| compound | space group | theory | result |
|---|---|---|---|
| PuRb2I2Br4 | C2/m | r2SCAN+U | average Rb Bader charge 0.87 e; average Pu Bader charge 2.02 e; average I Bader charge -0.59 e; average Br Bader charge -0.65 e |
| Rb2TlRhF6 | Fm-3m | DFT (r2SCAN) | average Rb Bader charge 0.92 e; average Tl Bader charge 0.93 e; average Rh Bader charge 1.62 e; average F Bader charge -0.73 e |
| C4H6CoN14 | P-1 | r2SCAN+rVV10 | average Co Bader charge 1.38 e; average C Bader charge 0.72 e; average N Bader charge -0.37 e; average H Bader charge 0.14 e |
| Pd2ScGe | Cmcm | DFT (r2SCAN) | average Sc Bader charge 1.65 e; average Pd Bader charge -0.80 e; average Ge Bader charge -0.06 e |
| GaF3 | Cmcm | DFT (r2SCAN) | average Ga Bader charge 2.25 e; average F Bader charge -0.75 e |
| Rb14Ba2O9 | P-3 | r2SCAN+rVV10 | average Rb Bader charge 0.76 e; average Ba Bader charge 1.37 e; average O Bader charge -1.49 e |
| SnIn6Br8 | R-3 | r2SCAN+rVV10 | average In Bader charge 0.71 e; average Sn Bader charge 1.16 e; average Br Bader charge -0.68 e |
| K2Mg(SO4)2·2H2O | P-1 | DFT (r2SCAN) | average K Bader charge 0.89 e; average Mg Bader charge 1.79 e; average H Bader charge 0.64 e; average S Bader charge 4.08 e; average O Bader charge -1.43 e |